{"compound": "monoclinic CdZn2PbSe2Te2", "space_group": "#8", "method": "OFR2", "formation energy per atom [eV atom⁻¹]": -0.48}
{"compound": "tetragonal Sc2CdS4", "space_group": "#111", "method": "N12", "formation energy per atom [eV atom⁻¹]": -1.21}
{"compound": "AgMgRhH6", "space_group": "F-43m", "system": "on the lattice of NaMgRhH6", "method": "r²SCAN+SOC", "calculated bandgap energy [eV]": 2.35}
{"compound": "orthorhombic Cu2S3", "space_group": "#43", "method": "rev-vdW-DF2", "electron band mass [m_e]": 0.52}
{"compound": "RbCl2F", "space_group": "P4/mmm", "system": "-0.5% uniaxial strain along [100]", "method": "DFT (PBEsol)", "remark": "without LO-TO splitting", "top zone-centre optical mode [cm^-1]": 443}
{"compound": "tetragonal RhPtB2", "space_group": "#119", "method": "HSE06 hybrid DFT", "average volume per atom [Å³/atom]": 13.3}
{"compound": "TaNbNi", "space_group": "Fmmm", "method": "DFT (PBEsol)", "density of states within about 0.2 eV of the Fermi energy [states/eV per atom]": 1.082, "arithmetic mean of the Voigt and Reuss shear moduli [GPa]": 76.70, "E_Hill [GPa]": 206.3, "orientationally averaged unscreened plasma frequency [eV]": 3.991, "mean ρ_0 × λ over crystal directions [10⁻¹⁶ Ω m²]": 9.064, "isotropic Poisson ratio (VRH)": 0.344}
{"compound": "trigonal Al3Ga2InSb6", "space_group": "#156", "system": "at a pressure of 2 GPa", "method": "HSE06 hybrid DFT", "calculated bandgap energy [eV]": 0.91}
{"compound": "rhombohedral Ga3InP3Sb", "space_group": "#160", "system": "(0001) biaxial strain, ε = +1%", "method": "HSE06 hybrid DFT", "calculated bandgap energy [eV]": 0.35}
{"compound": "tetragonal GaCu2BS4", "space_group": "#82", "method": "HSE06 hybrid DFT", "average volume per atom [Å³/atom]": 16.4}
{"compound": "tetragonal CuAg2AsTe4", "space_group": "#82", "method": "r2SCAN meta-GGA", "formation energy per atom [eV atom⁻¹]": -0.03}
{"compound": "cubic AlIrRuHf", "space_group": "#216", "method": "LAK", "average volume per atom [Å³/atom]": 15.6}
{"compound": "monoclinic Ga2BAlN3Sb", "space_group": "#6", "method": "LAK", "remark": "doubtful: it includes the strain energy of another functional's geometry", "formation energy per atom [eV atom⁻¹]": -0.34}
{"compound": "rhombohedral ordered Mg0.4Cd0.6S", "space_group": "#166", "method": "DD-PBE0", "calculated bandgap energy [eV]": 2.09}
{"compound": "orthorhombic ordered BaS0.25Se0.75", "space_group": "#65", "system": "(100) biaxial strain, ε = +2.4%", "method": "DFT (PBEsol)", "energy relative to the unstrained structure [meV per atom]": 9.141, "average of the two in-plane principal stresses (tension taken as positive) [GPa]": 1.729}
{"compound": "tetragonal ordered GaP0.2As0.8", "space_group": "#82", "method": "GFN1-xTB (tight binding)", "arithmetic mean of the Voigt and Reuss shear moduli [GPa]": 30.33, "E_Hill [GPa]": 77.62, "C11 [GPa]": 93.48, "C12 [GPa]": 38.50, "C13 [GPa]": 44.44, "C33 [GPa]": 86.91}